Computed values

Within harmonic transition-state theory on r2SCAN+rVV10//rev-vdW-DF2, the splitting of surface-bound CH3CHCH3 into surface-bound CH3CCH3 and one hydrogen adatom on the molybdenum/silicon-terminated (110) face of tetragonal MoSi2 (remark: the same calculation in rev-vdW-DF2 missed its lab check on barriers) is found to have a log10 of the forward rate constant in s⁻¹ (200 °C) of 5.6, a log10 of the forward rate constant in s⁻¹ (300 °C) of 6.9, a log10 of the forward rate constant in s⁻¹ (400 °C) of 7.8 and a log10 of the backward rate constant in s⁻¹ (300 °C, per site at unit coverages) of 5.4.

Within harmonic transition-state theory on RPBE//rev-vdW-DF2, CH2CCHC(ads) → CH2C(ads) + CHC(ads) on Ni2Al3(10-11) with Al termination is found to have a log10 of the forward rate constant in s⁻¹ (200 °C) of -5.0, a log10 of the forward rate constant in s⁻¹ (300 °C) of -1.8, a log10 of the forward rate constant in s⁻¹ (400 °C) of 0.4 and a log10 of the backward rate constant in s⁻¹ (300 °C, per site at unit coverages) of -0.8.

Within harmonic transition-state theory on r2SCAN+rVV10//rev-vdW-DF2, the reaction Zr(CH3O)(MeCp)2(CH3)* + H* → Zr(CH3O)(MeCp)2* + CH4* on Si-terminated ZrSi2(021) (axes c < a < b) (remark: the same calculation in rev-vdW-DF2 missed its lab check on barriers; the saddle is only one stage's, and another may be higher; DFT didn't follow the whole path) is found to have a log10 of the forward rate constant in s⁻¹ (200 °C, per site at unit coverages) of -5.3, a log10 of the forward rate constant in s⁻¹ (300 °C, per site at unit coverages) of -1.9, a log10 of the forward rate constant in s⁻¹ (400 °C, per site at unit coverages) of 0.4 and a log10 of the backward rate constant in s⁻¹ (300 °C, per site at unit coverages) of -5.3.

the reaction Ti(N(CH3)2)3(Cp)* + H* → Ti(N(CH3)2)3* + CpH* on Si-terminated C49-TiSi2(021) (axes a < c < b) was studied in harmonic transition-state theory on r2SCAN+rVV10//rev-vdW-DF2 (remark: the same calculation in rev-vdW-DF2 missed its lab check on barriers; the path may rise further; only an estimate, as no saddle converged), where its log10 of the forward rate constant in s⁻¹ (200 °C, per site at unit coverages) equals -6.0, its log10 of the forward rate constant in s⁻¹ (300 °C, per site at unit coverages) equals -2.4, its log10 of the forward rate constant in s⁻¹ (400 °C, per site at unit coverages) equals 0.1 and its log10 of the backward rate constant in s⁻¹ (300 °C, per site at unit coverages) equals -7.8.

Within harmonic transition-state theory on RPBE//rev-vdW-DF2, N2H4* → NH2NH* + H*, Ru(10-15), 2.4 Me-amd nm⁻² precoverage (1.69 nm² cell, Me-amd: N,N'-dimethylacetamidinate) (remark: the barrier may be too high, as the path starts above the reactants' lowest state) is found to have a log10 of the forward rate constant in s⁻¹ (200 °C) of 4.1, a log10 of the forward rate constant in s⁻¹ (300 °C) of 5.7, a log10 of the forward rate constant in s⁻¹ (400 °C) of 6.9 and a log10 of the backward rate constant in s⁻¹ (300 °C, per site at unit coverages) of 7.2.

Within harmonic transition-state theory on optB88-vdW//rev-vdW-DF2, Mo((CH3)3CN)2(NH3)* → Mo((CH3)3CN)2(NH2)* + H* over Mo/N-terminated β-Mo2N(001) (remark: the same calculation in rev-vdW-DF2 missed its lab check on barriers; the program warned about an electronic state) is found to have a log10 of the forward rate constant in s⁻¹ (200 °C) of 3.0, a log10 of the forward rate constant in s⁻¹ (300 °C) of 4.5, a log10 of the forward rate constant in s⁻¹ (400 °C) of 5.6 and a log10 of the backward rate constant in s⁻¹ (300 °C, per site at unit coverages) of -2.0.

Within harmonic transition-state theory on optB88-vdW//rev-vdW-DF2, the reaction SiH2Cl2* → SiH2Cl* + Cl* on Ru/Si-terminated CsCl-type RuSi(110) precovered with 3.1 PF3 per nm² (0.97 nm² cell) (remark: the same calculation in rev-vdW-DF2 missed its lab check on clean surfaces' barriers; it may split as it lands; the barrier may be too high, as the path starts above the reactants' lowest state) is found to have a log10 of the forward rate constant in s⁻¹ (200 °C) of 4.4, a log10 of the forward rate constant in s⁻¹ (300 °C) of 5.8 and a log10 of the forward rate constant in s⁻¹ (400 °C) of 6.8.

the Cp loss from adsorbed molybdenocene dihydride, MoH2Cp2* → MoH2(Cp)* + (Cp)*, on H-precovered Mo(321) (10.8 H per nm²) (1.67 nm² surface supercell) was studied in harmonic transition-state theory on rev-vdW-DF2 (remark: this method missed its lab check on clean surfaces' barriers; an adsorbate's ring lies on the surface, and has nearly left its metal; may be too fast, as any rise to the separated fragments isn't counted), where its log10 of the forward rate constant in s⁻¹ (200 °C) equals 12.4, its log10 of the forward rate constant in s⁻¹ (300 °C) equals 12.4 and its log10 of the forward rate constant in s⁻¹ (400 °C) equals 12.5.

the reaction SiCl3F* → SiCl2F* + Cl* on Co/Si-terminated CoSi2(110) was studied in harmonic transition-state theory on r2SCAN+rVV10//rev-vdW-DF2 (remark: the same calculation in rev-vdW-DF2 missed its lab check on barriers), where its log10 of the forward rate constant in s⁻¹ (200 °C) equals 6.5, its log10 of the forward rate constant in s⁻¹ (300 °C) equals 7.5, its log10 of the forward rate constant in s⁻¹ (400 °C) equals 8.2, its log10 of the backward rate constant in s⁻¹ (300 °C, per site at unit coverages) equals -1.3 and its log10 of the reaction probability per collision from the gas (300 °C) equals -4.7.

Within harmonic transition-state theory on optB88-vdW//rev-vdW-DF2, adsorbed SiH4 reacting with adsorbed Cl to give adsorbed SiH3 plus adsorbed HCl on the Si-terminated (111) surface of NiSi2 precovered with 9.5 Cl per nm² (1.15 nm² surface supercell) (remark: the same calculation in rev-vdW-DF2 missed its lab check on clean surfaces' barriers; the surface itself rearranges; the barrier may be too high, as the path starts above the reactants' lowest state; the layer rearranges into a higher form than its reference, and a lower one may exist) is found to have a log10 of the forward rate constant in s⁻¹ (200 °C, per site at unit coverages) of -21.9, a log10 of the forward rate constant in s⁻¹ (300 °C, per site at unit coverages) of -16.3 and a log10 of the forward rate constant in s⁻¹ (400 °C, per site at unit coverages) of -12.4.

NH3* dissociation to NH2* and H* on the Rh(211) surface at a Cp precoverage of 1.7 nm⁻² (1.78 nm² surface supercell) was studied in harmonic transition-state theory on optB88-vdW//rev-vdW-DF2 (remark: the same calculation in rev-vdW-DF2 missed its lab check on clean surfaces' barriers; the search may have missed a lower arrangement of the layer), where its log10 of the forward rate constant in s⁻¹ (200 °C) equals 4.5, its log10 of the forward rate constant in s⁻¹ (300 °C) equals 5.8, its log10 of the forward rate constant in s⁻¹ (400 °C) equals 6.7 and its log10 of the backward rate constant in s⁻¹ (300 °C, per site at unit coverages) equals 1.5.

Within harmonic transition-state theory on RPBE//rev-vdW-DF2, the reaction Al(CH3CH(CH2)CH3)(Me-amd)* → Al(Me-amd)* + CH3CH(CH2)CH3* on Al/Cu-terminated θ-CuAl2(101) (Me-amd: N,N'-dimethylacetamidinate) is found to have a log10 of the forward rate constant in s⁻¹ (200 °C) of 8.4, a log10 of the forward rate constant in s⁻¹ (300 °C) of 9.3, a log10 of the forward rate constant in s⁻¹ (400 °C) of 9.9 and a log10 of the backward rate constant in s⁻¹ (300 °C, per site at unit coverages) of 10.1.

Within harmonic transition-state theory on r2SCAN+rVV10//rev-vdW-DF2, AlHF* → AlH* + F* on Pt(111) (remark: the same calculation in rev-vdW-DF2 missed its lab check on barriers; the saddle has no imaginary mode on a rigid slab) is found to have a log10 of the forward rate constant in s⁻¹ (200 °C) of -3.7, a log10 of the forward rate constant in s⁻¹ (300 °C) of -0.9, a log10 of the forward rate constant in s⁻¹ (400 °C) of 1.0 and a log10 of the backward rate constant in s⁻¹ (300 °C, per site at unit coverages) of 11.2.

the reaction Al(N(CH3)2)2F* → Al(N(CH3)2)F* + N(CH3)2* on Al-terminated D023-ZrAl3(110) was studied in harmonic transition-state theory on RPBE//rev-vdW-DF2, where its log10 of the forward rate constant in s⁻¹ (200 °C) equals 5.4, its log10 of the forward rate constant in s⁻¹ (300 °C) equals 6.8, its log10 of the forward rate constant in s⁻¹ (400 °C) equals 7.8, its log10 of the backward rate constant in s⁻¹ (300 °C, per site at unit coverages) equals 3.8 and its log10 of the reaction probability per collision from the gas (300 °C) equals 0.0.

Within harmonic transition-state theory on r2SCAN+rVV10//rev-vdW-DF2, the dehydrogenation of NH3* to NH2* by adsorbed N,N'-dimethylacetamidinate to form the adsorbed amidine on Co(0001) (HMe-amd: N,N'-dimethylacetamidine, Me-amd: N,N'-dimethylacetamidinate) (remark: the same calculation in rev-vdW-DF2 missed its lab check on barriers) is found to have a log10 of the forward rate constant in s⁻¹ (200 °C, per site at unit coverages) of 1.5, a log10 of the forward rate constant in s⁻¹ (300 °C, per site at unit coverages) of 3.2, a log10 of the forward rate constant in s⁻¹ (400 °C, per site at unit coverages) of 4.3 and a log10 of the backward rate constant in s⁻¹ (300 °C, per site at unit coverages) of 7.4.

the reaction Ru(Me-amd)2(CO)2* → Ru(Me-amd)2(CO)* + CO* on Al-terminated RuAl(100) precovered with 22.3 Ru per nm² (1.61 nm² cell, Me-amd: N,N'-dimethylacetamidinate) was studied in harmonic transition-state theory on RPBE//rev-vdW-DF2 (remark: an adsorbed state may be short-lived; the program warned about an electronic state; the search may have missed a lower arrangement of the layer; may be too fast, as any rise to the separated fragments isn't counted), where its log10 of the forward rate constant in s⁻¹ (200 °C) equals 10.7, its log10 of the forward rate constant in s⁻¹ (300 °C) equals 11.2 and its log10 of the forward rate constant in s⁻¹ (400 °C) equals 11.5.